Relaxed structures from a DFT study of one impact of a neutral 25 eV Ar atom on α-cristobalite SiO2(101) with 4.9 Cl per nm²; incident along the normal, aimed at a point 0.1 Å from the highest Si atom, on a line that passes 0.79 Å from Cl 1.9 Å above the top and 0.10 Å from Si at the top

They can include metastable forms, forms that only their symmetry keeps from distorting, and reference structures, such as a clean host or a free molecule. Many lattices were held, and may come from another functional. Learned potentials proposed many of the starting structures, and made any amorphous part.

A slab after an impact (8 Cl, 8 H, 88 O and 48 Si atoms), relaxed in r2SCAN with the first 40 atoms held:
152
Lattice="12.8567 0 0 -2.0524 12.6918 0 0 0 26.8" pbc="T T F"
H 7.08 2.814 2
H 3.353 5.987 2
H -0.375 9.16 2
H 8.755 12.333 2
H 1.73 0.184 2.474
H 10.859 3.357 2.474
H 7.132 6.53 2.474
H 3.405 9.703 2.474
O 5.86 1.102 3.332
O 2.133 4.275 3.332
O 11.262 7.448 3.332
O 7.535 10.621 3.332
Si 6.589 2.542 3.355
Si 2.862 5.715 3.355
Si -0.866 8.888 3.355
Si 8.264 12.061 3.355
Si 2.254 0.294 3.843
O 9.266 0.518 3.773
Si 11.383 3.467 3.843
O 5.539 3.691 3.773
Si 7.656 6.64 3.843
O 1.812 6.864 3.773
Si 3.929 9.813 3.843
O 10.941 10.037 3.773
O 0 2.816 3.898
O 9.129 5.989 3.898
O 5.402 9.162 3.898
O 1.675 12.335 3.898
Si 5.232 0.017 4.345
O 2.383 1.84 4.29
Si 1.505 3.19 4.345
O 11.512 5.013 4.29
Si 10.634 6.363 4.345
O 7.785 8.186 4.29
Si 6.907 9.536 4.345
O 4.058 11.358 4.29
O 7.806 2.577 4.414
O 4.078 5.75 4.414
O 0.351 8.923 4.414
O 9.48 12.096 4.414
Si 5.376 4.888 4.847
Si 1.66 8.064 4.839
Si 10.776 11.241 4.838
Si 9.109 1.719 4.856
O 10.412 2.676 4.88
O 6.684 5.842 4.874
O 2.942 9.05 4.872
O -0.764 12.181 4.879
O 5.288 0.633 5.85
O 1.545 3.807 5.851
O 10.674 6.957 5.863
O 6.896 10.163 5.858
O 5.174 4.232 6.311
O 1.555 7.366 6.279
O 10.482 10.673 6.317
O 8.953 1.122 6.363
O 0.327 1.994 7.245
Si 4.734 0.346 7.339
Si 1.02 3.459 7.345
O 9.395 5.173 7.284
O 5.712 8.382 7.327
O 1.929 11.616 7.324
Si 10.148 6.608 7.359
Si 6.448 9.807 7.376
O -0.191 10.063 7.599
O 3.744 1.515 7.827
Si 5.842 4.398 7.777
Si 2.151 7.549 7.774
Si -1.647 10.744 7.753
Si 9.58 1.238 7.854
O 7.287 3.662 7.857
O -0.08 4.523 7.865
O 3.631 6.916 7.914
O 9.11 7.746 7.857
O 11.05 0.581 7.965
O 5.38 10.9 7.973
O 6.073 5.944 8.134
O 2.228 9.141 8.073
Si 1.268 10.42 8.186
Si 12.591 0.947 8.321
O 9.685 2.768 8.34
Si 8.775 4.108 8.329
O -1.46 12.271 8.259
O 5.966 0.344 8.409
O 2.231 3.513 8.424
O 11.344 6.585 8.446
Si 5.154 7.257 8.358
O 7.703 9.862 8.396
O 1.107 6.759 8.698
O 10.32 9.927 8.819
O 8.597 0.423 8.881
Si 3.568 2.734 8.88
O 4.844 3.723 8.851
Si -0.163 5.799 8.866
Si 8.992 9.001 8.87
Si 5.213 12.22 8.859
O 1.084 10.9 9.712
O -0.104 1.644 9.771
O 8.808 4.755 9.801
O 5.354 7.739 9.865
O 3.452 2.179 10.4
O -0.225 5.362 10.425
O 8.826 8.544 10.41
O 4.961 11.896 10.524
Cl 2.552 7.931 10.874
Si 12.318 1.511 11.317
Si 0.931 10.906 11.305
Si 8.478 4.82 11.376
Si 4.69 7.826 11.366
O 11.653 0.057 11.485
O 4.522 9.515 11.48
O 11.209 2.616 11.695
O 7.65 6.152 11.654
O 7.351 11.491 11.697
O -0.037 12.127 11.719
O 5.677 1.73 11.785
O 7.497 3.618 11.807
O 4.417 6.236 11.835
Si 3.983 10.924 11.774
Si 4.149 2.295 11.864
O 1.981 4.986 11.872
Si 0.454 5.51 11.899
O 10.959 8.097 11.887
Si 9.482 8.747 11.879
O 0.286 9.573 11.901
O 2.436 11.25 11.877
Si 5.999 12.307 11.869
O 8.233 1.181 12.054
O 9.853 4.785 12.231
O 9.672 10.314 12.23
O 0.747 1.642 12.29
O 4.22 3.783 12.44
Si 8.837 11.66 12.364
Si 7.053 2.249 12.466
Si 3.446 5.201 12.549
O 0.359 7 12.503
O 5.959 7.981 12.46
Si -0.479 8.354 12.622
Si 1.901 0.629 12.804
Si 11.033 3.821 12.768
O 3.316 1.387 12.91
O -0.419 4.586 12.911
Si 7.249 7.153 12.861
O 4.887 11.702 12.888
O 8.533 8.137 13.028
Cl 8.584 12.195 14.293
Cl 6.867 2.336 14.465
Cl 3.174 5.668 14.509
Cl 10.532 3.113 14.591
Cl 7.03 6.15 14.608
Cl -0.74 8.813 14.574
Cl -0.614 12.6 14.629
